First-principles data

Calculations on the reaction GeH3Cl(g) → GeH3* + Cl* (dissociative adsorption) at two bonded surface atoms (bare Ge and bare Ge) on otherwise H-covered Ge(110) (1.36 nm² cell) with r2SCAN+rVV10 yield a ZPE shift of the forward reaction barrier, from the adsorbed state of -0.02 eV, a ZPE contribution to the saddle-point energy relative to the separated reactants of 0.01 eV, a zero-point energy correction to the adsorption energy before reaction of 0.02 eV and a ZPE correction to the reaction energy, separated reactants → product of 0.02 eV.
With r2SCAN+rVV10, we obtain for the reaction N-Zr(C5H5)(NH2)(NMe2)* + NH3 → N-Zr(C5H5)(NH2)2* + HNMe2 (co-reactant's ligand exchange; following N-H* + ZrCp(NMe2)3 → N-Zr(C5H5)(NMe2)2* + HNMe2 and then N-Zr(C5H5)(NMe2)2* + NH3 → N-Zr(C5H5)(NH2)(NMe2)* + HNMe2; the grafted Zr is bonded to one NH of the surface) on β-Si3N4(0001) with 6.0 NH2 and 6.0 NH per nm² (1.50 nm² cell) a vibrational zero-point contribution to the energy barrier from the adsorbed state of -0.10 eV, a ΔE_ZPE of the TS, referenced to infinitely separated reactants of -0.03 eV, a zero-point energy correction to the adsorption energy before reaction of 0.08 eV and a change in zero-point energy from isolated reactants to isolated products of 0.03 eV.
With r2SCAN+rVV10, we obtain for the reaction O-Fe(C5H5)* + N2H4 → O-Fe(NHNH2)* + CpH (co-reactant's ligand exchange; following O-H* + FeCp2 → O-Fe(C5H5)* + CpH; the grafted Fe is bonded to one O and one OH of the surface) on α-cristobalite SiO2(101) surface with a single-silanol density of 4.9 nm⁻² (surface supercell of 1.63 nm²) a ZPE shift of the forward reaction barrier, from the adsorbed state of -0.17 eV, a ZPE contribution to the saddle-point energy relative to the separated reactants of -0.07 eV, a zero-point energy correction to the adsorption energy before reaction of 0.10 eV and a zero-point vibrational energy (ZPVE) correction to the reaction energy between separated reactants and separated products of -0.01 eV.
With r2SCAN+rVV10, we obtain for the reaction Si-H* + Ti(NMe2)4 → Si-NMe2* + TiH(NMe2)3 (ligand's swap with surface hydrogen) on Si(100)-(2×1) with a monolayer of hydrogen (one H on every dimerized Si) (simulation cell of area 1.18 nm²) a vibrational zero-point contribution to the energy barrier from the adsorbed state of 0.00 eV, a ΔE_ZPE of the TS, referenced to infinitely separated reactants of 0.01 eV, a zero-point energy correction to the adsorption energy before reaction of 0.01 eV and a change in zero-point energy from isolated reactants to isolated products of -0.01 eV.
With r2SCAN+rVV10, we obtain for the reaction PH2* + H* → PH* + H2(g) (elimination from an adsorbed fragment; the group's H leaves with the other site's H) at two bonded surface atoms (Ge-PH2 and Ge-H) on otherwise hydrogen-terminated Si(110) surface (simulation cell of area 1.25 nm²) a ΔE_ZPE for the activation barrier of -0.12 eV.
With r2SCAN+rVV10, we obtain for the etch step (*Cl)2(*O)2(*OH)InCl → the surface without it + InCl3(g) (InCl3 leaving; once the site has reacted with 3 HCl) on bare bixbyite In2O3(111) (1.78 nm² cell) (remark: it's only for a move to another site; other bonds change too; the saddle covers only part of the step; the saddle may be that of another motion) a zero-point correction to the activation barrier (from an intermediate) of -0.01 eV.
Calculations on the etch step CF4(g) → CF3 (on 3 Ti) + F (on 3 Ti) (CF4 breaking its C-F bond) on clean titanium-terminated TiN(111) surface (cell area 0.93 nm²) with r2SCAN+rVV10 (remark: r2SCAN+rVV10's magnetism here may be an artefact) yield a difference in zero-point energy between the transition state and the adsorbed state (TS minus adsorbed) of -0.05 eV, a change in zero-point energy from the separated reactants to the transition state of -0.05 eV, a zero-point correction to the adsorption energy before reaction of 0.01 eV and a ZPE correction to the reaction energy (separated reactants → product) of -0.09 eV.
Calculations on the reaction 2 N (adatoms) → N2(g) (desorption of a group V dimer) at two adatoms in neighbouring hollows (bare N and bare N) on clean GaN(0001) with N adatoms, strained by −1.5% in its plane (not counting the cost of moving one adatom there from the 2×2 pattern, 1.02 nm² cell) with r2SCAN+rVV10 (remark: a structure isn't fully relaxed; its electronic state is in doubt; the path was followed in a higher electronic state) yield a ΔE_ZPE of the barrier from an intermediate of -0.06 eV.